Computed values

[HSE06 + SOC] sulvanite-type Cu₃TaS₄ in P4̄3m, #215, holes in the valence band: maximum S²σ/τ at 300 K = 16 ×10¹⁰ W/(m K² s), maximum S²σ/τ at 600 K = 41 ×10¹⁰ W/(m K² s), maximum S²σ/τ at 900 K = 58 ×10¹⁰ W/(m K² s)